Simulation summary

We ran HSE06 on AgS3Ta (Cmcm) (remark: doubtful: the average over energy may be far from the value at the Fermi level itself, and can even change the other way) and found that its density of states within about 0.4 eV of the Fermi level is 0.012 states/eV per atom. When an Ir dopant on a Cu site (Ir_Cu) in stannite-type Cu2HgSiTe4 (1 in 8) is calculated with AK13 (remark: doubtful: the moment doesn't fit the electron count, so bands are partly filled on this k-mesh), the net spin moment of the cell is 1.335 μB and the largest spin moment on one atom is 0.620 μB. We ran r2SCAN on a (001) thin film of N2Pt (about 12 Å thick) and found that its theoretical band gap is 0.00 eV. When an Ag dopant on a Ga site (Ag_Ga) in GaNTi2 MAX phase (1 in 8) is calculated with HSE06, the density of states within about 0.4 eV of the Fermi level is 0.324 states/eV per atom. We ran r2SCAN on the CaF4H2 (010) surface (Fddd) (12.6 Å film) and found that its electron affinity is 1.03 eV. When Sn4GeSe5 (I4) is calculated with PBEsol, the lowest optical phonon at the zone centre (negative if imaginary) is 25.59 cm⁻¹. We ran rVV10 on a sheet of Sb6SSe3Te5 (Cm) (1 layer) and found that its cleavage energy is 0.41 J/m2. We ran PET-OMAD-S (machine-learned potential) on a neutral In self-interstitial (In_i) in Bi6In8Mg (R-3) (30-atom cell, from the pure elements) and found that its formation energy is -0.06 eV. We ran r2SCAN on a (001) thin film of LaPd4Sn6 (about 10 Å thick (on the ordered crystal's own axes)) (remark: doubtful) and found that its density of states within about 0.2 eV of the Fermi level is 0.358 states/eV per atom. When the (100) surface of K2CuNbSe4 (Fddd) (7.1 Å film) is calculated with r2SCAN, the mean distance to the nearest neighbour is 2.602 Å, the distance between the film's outermost nuclei is 6.132 Å and the shortest distance between two atoms is 2.290 Å. When the GaIrZr4 (100) surface (I422) (6.6 Å film) is calculated with PET-OMAD-S (machine-learned potential), the surface energy is 1.91 J/m2. When IrSn (P-3m1) is calculated with r2SCAN+SOC, the density of states within about 0.4 eV of the Fermi level is 0.446 states/eV per atom.